First-principles data

HSE gives K₂Tl₂IrO₆ (space group C2/m) a computed single-spin-channel band gap of 1.70 eV.
r²SCAN+rVV10 shifted to the HSE06 gap gives RbSnS4 (space group P21/c) a computed absorption onset energy minus bandgap of 0.22 eV, a photon energy at which the direct absorption coefficient reaches 10 μm⁻¹ of 3.40 eV, a direct-transition absorption coefficient α(589 nm) of 0.00 per μm and an ideal PCE at 0.5 μm absorber thickness (direct transitions only) of 10.6 %.
HSE predicts that Pr(NO₃)₃·6H₂O (space group P-1) (remark: 4f levels left out) has a computed smallest direct band-gap energy Eg,dir of 5.36 eV.
r²SCAN+U gives Mn₂FeTi₃(PO₄)₆ (space group R3) an E_VBM − E_VBM(opposite spin) of 1.70 eV and an energy separation between the spin-up and spin-down conduction band minima of 0.01 eV.
r²SCAN+rVV10 gives CsCrP₂Se₆S (space group C2) an effective electron mass at 7° to the a* axis of 0.81 m_e, a me* along b of 1.5 m_e and an effective mass mn* for electrons 7° away from the c axis of 3.5 m_e.
r²SCAN+rVV10 gives Rb3AsSe16 (space group Fd-3) an E_f of -0.4 eV atom⁻¹.
r²SCAN gives Mg₁₁Pd₄Au₉ (space group Cmmm) an E_f of -0.6 eV atom⁻¹.
r²SCAN predicts that CaYPd₂Si₄ (space group Amm2) has an intensity reflection coefficient at 450 nm of 40 %, an intensity reflection coefficient at 550 nm of 45 %, an intensity reflection coefficient at 633 nm of 45 % and an intensity reflection coefficient at 650 nm of 44 %.
r²SCAN+rVV10 predicts that C₁₀H₈F₆N₈O (space group Cc) has a main component Vzz of the EFG tensor at O of -14.2 ×10²¹ V/m², an O quadrupolar asymmetry parameter ηQ of 0.38, a magnitude of the O quadrupole coupling constant of 8.81 MHz and a highest nuclear quadrupole resonance frequency of oxygen of 2.57 MHz.
r²SCAN gives Y4ZnSeS2 (space group P2/m) a mean Bader charge on yttrium atoms of 1.70 e, a mean Bader charge on zinc atoms of -1.91 e, a mean Bader charge on selenium atoms of -1.59 e and a mean Bader charge on sulfur atoms of -1.64 e.
r²SCAN+U predicts that MnTi₃(PO₄)₆ (space group R3) has a number of electrons in occupied 2p states per O atom of 4.9 and an O 2p-band center vs. EF (occupied states) of -2.92 eV.
r²SCAN+U+rVV10 gives C₁₄H₃₀CoN₂O₁₆ (space group P-1) a volume of 8 Å3/atom.